Simulation summary

r²SCAN+U gives Tl2MgVF6 in Fm-3m an energy separation between the spin-up and spin-down valence band maxima of 2.70 eV and a width of the fully spin-polarized energy window above the CBM of 0.12 eV. r²SCAN+U predicts that Tl2U3TaO12 in P-1 has an energy separation between the spin-up and spin-down valence band maxima of 0.87 eV and a width of the fully spin-polarized energy window above the CBM of 0.01 eV. r²SCAN+U gives Pb3PuO6 in R-3 an energy separation between the spin-up and spin-down valence band maxima of 0.32 eV and a width of the fully spin-polarized energy window above the CBM of 0.28 eV. r²SCAN+U predicts that Sc2CrSbO8 in Cmmm has an energy separation between the spin-up and spin-down valence band maxima of 0.11 eV and a width of the fully spin-polarized energy window above the CBM of 1.24 eV.